Computed values

1. cyclo[CH(CH3)CH2CH2CH2CH2] adsorbed on Sc/Si-terminated ScSi(010) (axes c < a < b): r²SCAN+rVV10//rev-vdW-DF2 (remark: the same calculation in rev-vdW-DF2 missed its lab check on binding energies) harmonic free energy of adsorption at 10 Pa and 200 °C 0.58 eV, harmonic free energy of adsorption at 10 Pa and 300 °C 0.84 eV, harmonic free energy of adsorption at 10 Pa and 400 °C 1.10 eV
2. SiH3N(CH3)2 adsorbed on the Si-terminated NbSi2(10-12) surface: rev-vdW-DF2 (remark: some starts fell apart, so it may be short-lived) length of the longest Si-H bond within the adsorbed species 1.70 Å
3. gas-phase reaction Ta(OMe)5 → Ta(OMe)4 + OMe: a collision-limit estimate on ωB97M(2)//PBE0-D3(BJ) (remark: not checked against measurements) log10 of the upper-bound first-order rate constant (s⁻¹) in the high-pressure limit at 200 °C -28.2, log10 of the upper-bound first-order rate constant (s⁻¹) in the high-pressure limit at 300 °C -19.9, log10 of the upper-bound first-order rate constant (s⁻¹) in the high-pressure limit at 400 °C -14.1
4. gas-phase dissociation Si(O)MeCl⁺ → SiMeCl + O⁺: ωB97M-V//ωB97X-D3(BJ) (remark: not checked against measurements) fragmentation energy at 0 K 9.79 eV